Compound & Symmetry & Case & Theory & Remark & Bulk modulus B [GPa] \\
\hline
Hf$_3$Zr$_3$Ru$_4$Ir$_2$ & P4/mmm, tetragonal & 1 + 1 superlattice & DFT-PBEsol & - & 208 \\
Ti$_2$Ta$_2$GeSi & P4mm, tetragonal & - & SevenNet-l3i5 (machine-learned potential) & - & 188 \\
Hf2V4AsP & Amm2 & 1 + 1 superlattice & PET-MAD-S 1.6 (machine-learned potential) & - & 156 \\
CaCoRuSiGe & P4mm, tetragonal & 1 + 1 superlattice & SevenNet-l3i5 (machine-learned potential) & - & 96 \\
SrCaVO3 & P2/c & 2 + 2 superlattice & MACE-MPA-0 (machine-learned potential) & not the ground state & 118 \\
Y$_2$CS & R3m, rhombohedral & - & PET-OMat-S+D3(BJ) (machine-learned potential) & - & 107 \\
Y$_2$Ir$_2$AlGa$_2$ & Cm, monoclinic & - & MACE-MPA-0 (machine-learned potential) & - & 99 \\
TiV$_3$ & P4/nmm, tetragonal & - & PET-MAD-S 1.6 (machine-learned potential) & - & 113 \\
BaCuSb & P6$_3$/mmc, hexagonal & - & DFT-PBEsol & - & 50 \\
ordered Cd$_{0.5}$Hg$_{0.5}$Se & P-4m2, tetragonal & 3 + 3 superlattice & Stillinger-Weber (force field) & - & 53 \\
Cu$_2$AlGaTe$_4$ & I-4, tetragonal & 1 + 1 superlattice & PET-MAD-S 1.6 (machine-learned potential) & - & 52 \\
Nb$_2$CoIrSi$_2$ & P-4m2, tetragonal & 1 + 1 superlattice & DFT-r2SCAN & - & 212 \\
MnPd$_2$Pt$_2$Ni$_3$ & P4/nmm, tetragonal & 2 + 2 superlattice & PET-OMat-S (machine-learned potential) & - & 156 \\
Ca$_2$Pd$_2$Ga & Fdd2, orthorhombic & - & PET-OMat-S (machine-learned potential) & - & 58 \\
Zr$_2$PdAuGa$_2$ & P-6m2, hexagonal & 1 + 1 superlattice & DFT-PBEsol & - & 142 \\
Cu$_2$CdGeSe$_2$S$_2$ & Fmm2, orthorhombic & 1 + 1 superlattice & PET-OMAD-S (machine-learned potential) & - & 69 \\
HfBiSb & P4/nmm, tetragonal & 1 + 1 superlattice & vdW-DF & - & 70 \\
FeCoNiPt & Pm & 2 + 2 superlattice & EAM (force field) & - & 177 \\
NbVFe & P4/mmm, tetragonal & 1 + 1 superlattice & DFT-PBEsol & - & 203 \\
Pu$_2$Ir$_3$Rh$_3$B$_4$ & P6/mmm, hexagonal & 1 + 1 superlattice & DFT-PBEsol & - & 251 \\
fluorite-type PtAl$_2$ & Fm-3m, cubic & - & DFT-HSE06 & - & 140 \\
Cs$_2$AuCuTeSe & C2/m, monoclinic & 2 + 2 superlattice & PET-OMat-S+D3(BJ) (machine-learned potential) & - & 15 \\
PdAu$_2$Se & Cmcm, orthorhombic & - & PET-OMAD-S (machine-learned potential) & - & 86 \\
Hf$_2$Zr$_2$C$_2$SeS & P-6m2, hexagonal & 1 + 1 superlattice & PET-OMAD-S (machine-learned potential) & - & 161 \\
MgCdScN & P2/m, monoclinic & 1 + 1 superlattice & PET-MAD-S 1.6 (machine-learned potential) & - & 64 \\
NbMoAs$_2$ & Pc, monoclinic & 2 + 2 superlattice & PET-MAD-S 1.6 (machine-learned potential) & - & 161 \\
MgHfNbC & P2/m, monoclinic & 1 + 1 superlattice & PET-MAD-S 1.6 (machine-learned potential) & - & 103 \\
ordered PdAl$_{0.5}$Ga$_{0.5}$ & P4/mmm, tetragonal & 2 + 2 superlattice & PET-OMat-S (machine-learned potential) & - & 135 \\
Sr$_2$Ag$_2$Pd$_2$ZnGe$_3$ & P-4m2, tetragonal & 1 + 1 superlattice & PET-OMAD-S (machine-learned potential) & - & 81 \\
rock-salt YN & Fm-3m & - & DFT-PBEsol & - & 171 \\
ZrTiSe2H2Br2 & R3m & 1 + 1 superlattice & PET-OMAD-S+D3(BJ) (machine-learned potential) & - & 53 \\
Ti$_2$Si & P4/nmm, tetragonal & - & PET-MAD-S 1.6 (machine-learned potential) & - & 124 \\